DFT results

Within HSE, Au<sub>Si</sub> in β-trisilicon tetranitride (charge 0, spin 1/2, about C1 symmetry, nucleus: N with 2 Si at 1.73 to 1.74 Å and 1 Au at 2.05 Å, 3.05 Å from the atom with the most spin) (remark: the ground state is unsure) is found to have a ¹⁴N HFC principal value A<sub>ii</sub> (lowest in magnitude) of 5.01 MHz, an intermediate-magnitude principal value of the ¹⁴N hyperfine tensor of 7.48 MHz, an A(¹⁴N) principal value (largest in magnitude) of 26.6 MHz and a core polarisation term of the ¹⁴N isotropic HFCC of -5.39 MHz. Within HSE06 on r2SCAN geometries, a Ga atom (bonded to 6 O; 3.72 Å from the defect) at an O vacancy (charge +2; the missing O was bonded to 2 In, 1 Ga and 1 Zn; nearest metals Ga at 2.2 Å, Zn at 2.4 Å, In at 2.4 Å, In at 3.0 Å and Zn at 3.4 Å) in InGaZnO<sub>4</sub> in the amorphous state (remark: such values missed their lab check; a learned potential made the glass) is found to have a gallium-71 quadrupolar coupling C_Q of 15.3 MHz. Within r2SCAN on r2SCAN+rVV10 geometries, one triplet O2 molecule in amorphous Si<sub>36</sub>O<sub>75</sub>H<sub>6</sub> cell representing SiO<sub>2</sub> with one OH per six silicon atoms (most stable site in a single supercell, center 3.07 Å from the nearest unperturbed host atom, shortest guest–host distance d(O–H) = 2.84 Å) (remark: not checked against measurements; the glass is a bond-switching model; the search can miss sites where the gas takes an electron or reacts) is found to have a dissolution energy (referenced to the free gas, negative if favorable) of -0.10 eV. 2L MoS<sub>2</sub> (3R, AbA/BcB) (4 GPa pressure applied perpendicular to the layers, first letter is the lowest site, anion sites in capitals) was studied in HSE06 on r2SCAN+rVV10 geometries (remark: not checked against measurements), where its calculated E<sub>gap</sub> equals 1.35 eV. An Al atom (bonded to 3 N, and to Si of the surface) of intact adsorbed Al(NMe2)3 on bare Si(100), with buckled dimers (p(2×2)) (coverage 0.85 per nm²) was studied in r2SCAN+rVV10, where its d<sub>min</sub>(Al–N) equals 1.80 Å, its distance from Al to its farthest bonded N neighbor equals 2.08 Å, its Al–Si(surf) bond length equals 2.43 Å and its vertical distance above the highest heavy atom of the adsorbate-free surface equals 1.7 Å. Within GGA-PBEsol, a 2-atom Pt cluster on the bare ZrN(100) surface (minimum-energy configuration found, non-reacted with the surface) (remark: the same calculation in r2SCAN+rVV10 missed its lab check; the program warned about an electronic state) is found to have a binding energy per atom relative to free atoms (positive = bound) of 5.35 eV. Within ωB97M-V//ωB97X-D3(BJ), anion fragmentation (Co(CO)(NO)(PF<sub>3</sub>)⁻ → Co(CO)(PF<sub>3</sub>) + NO⁻, gas phase) (remark: not checked against measurements; the double hybrid and the other functionals disagree; spin-contaminated) is found to have a reaction energy for dissociation at 0 K of 3.37 eV. Within r2SCAN+rVV10, tetragonal ZrO<sub>2</sub> (P42/nmc) whose cation sites are 6.25% Al and 3.12% Ge and whose O sites are 1.56% vacant for charge compensation (stress-free, Zr<sub>29</sub>Al<sub>2</sub>GeO<sub>63</sub> SQS supercell, one configuration) (remark: this method missed its lab check; the tetragonal cell is distorted, and is tetragonal only on average) is found to have a mean strain-clamped static permittivity, electronic plus ionic of 34.0, a lowest principal low-frequency permittivity at constant strain, electronic plus ionic of 20.6, an intermediate principal static dielectric constant (strain-clamped) of 35.2 and a highest principal static k value at fixed strain of 46.3. NH<sub>3</sub>/H:4H-SiC(000-1), with each top-layer C bonded to a single H (undissociated, 1.02 molecules/nm²) was studied in r2SCAN+rVV10, where its E<sub>def</sub>(surface) equals 0.00 eV, its adsorbate contribution to the deformation energy equals 0.00 eV, its interaction energy between the distorted adsorbate and distorted surface equals -0.14 eV, its nonlocal dispersion contribution to the adsorption energy equals -0.08 eV, its change in zero-point energy upon adsorption equals 0.03 eV and its top harmonic vibrational wavenumber of the adsorbate equals 3584 cm-1. Within HSE06 ΔSCF on r2SCAN geometries, the (B<sub>Ga</sub> + H<sub>i</sub>) complex in wurtzite gallium(III) nitride (charge +1, atom: B with 3 N at 1.52 Å, part of the defect) (remark: such values missed their lab check, which had only other elements) is found to have a B 1s core-level shift with respect to B_Ga in the 0 charge state of 0.43 eV. SnTaS<sub>2</sub> (tin tantalum sulfide) in P6<sub>3</sub>/mmc, no. 194 (r2SCAN-relaxed structure) was studied in r2SCAN + spin-orbit coupling + Boltzmann transport with a constant mean free path (remark: the same calculation in r2SCAN missed its lab check; may not be converged; so anisotropic that a polycrystal's value can lie far from the mean), where its n<sub>H</sub>(295 K) from the magnitude of the mean Hall coefficient equals 1.16 ×10²² cm⁻³ and its 295 K Hall mobility per nm of MFP equals 2.68 cm² V⁻¹ s⁻¹. detachment of CO from surface-bound Ni(CO), with both CO and Ni staying adsorbed, on Ni/Si-terminated NiSi(111) was studied in optB88-vdW//rev-vdW-DF2 (remark: the same calculation in rev-vdW-DF2 missed its lab check), where its activation barrier relative to the adsorbed reactant equals 1.30 eV. An H atom (neighbours Zn at 1.60 Å (which has 3 O), Zn at 1.70 Å (3 O); nearest O at 2.72 and 2.73 Å) at an O vacancy holding one H (charge 0; as H on metal; the missing O was bonded to 4 Zn; nearest metals Zn at 1.7 Å, Zn at 2.1 Å, Zn at 2.2 Å, Zn at 2.7 Å and Ga at 3.2 Å) in amorphous GaZnO_x (Ga/Zn = 1/5) was studied in r²SCAN (remark: a learned potential made the glass; it may ionize in a larger cell; this form is never the stable one in HSE06), where its s contribution to the local spin moment in the PAW sphere equals 0.015 electrons. the gas-phase reaction Sn(NH2)(NMe2)3 → Sn(NH2)(NMe2)2 + NMe2 was studied in a collision-limit estimate on CCSD(T)//PBE0-D3(BJ) (remark: not checked against measurements), where its log10 of an upper bound on the high-pressure rate constant in s⁻¹ at 200 °C equals -7.0, its log10 of an upper bound on the high-pressure rate constant in s⁻¹ at 300 °C equals -2.2 and its log10 of an upper bound on the high-pressure rate constant in s⁻¹ at 400 °C equals 1.1. Within r2SCAN+rVV10, a free-standing (100) film of 6 cation layers cut from polar orthorhombic (Pca21) HfO2 (polar axis c, 1×2 cell, bare, doped with 2 Y for Hf and 1 O vacancy per 51 Å² cell, dopants in the middle layers) (remark: not checked against measurements; the doped film is only metastable; the k-mesh can miss a band edge) is found to have an IP (surface with the higher vacuum level) of 7.67 eV, an ionisation potential referenced to the lower of the two faces' vacuum levels of 7.24 eV, an EA (higher-vacuum-level surface) of 3.83 eV, an electron affinity (E<sub>vac</sub> − E<sub>C</sub>), lower-E<sub>vac</sub> surface of 3.40 eV and a calculated E<sub>gap</sub> (counting any surface states) of 3.84 eV. Within PBEsol ΔSCF on HSE06 geometries, an O atom (bonded to 3 Hf at 2.00 to 2.20 Å; 3.5 Å from the defect's centre; 4.3 Å into the amorphous HfO2 from the interface) at interstitial H (charge -1; 3.0 Å into the amorphous HfO2 from the interface) in a stack of a-HfO<sub>2</sub> on a-SiO<sub>2</sub> (remark: atoms' shifts narrowly missed their lab check; one small model of the interface) is found to have an O 1s core-level shift with respect to the mean binding energy in the interior of a-HfO<sub>2</sub> without the defect of -0.57 eV, an O 1s binding energy shift due to initial-state effects, relative to the line averaged over the interior of the amorphous HfO<sub>2</sub> before the defect is introduced of -0.56 eV and an O 1s binding energy shift arising from final-state effects, relative to the average line inside the amorphous HfO<sub>2</sub> in the absence of the defect of -0.01 eV.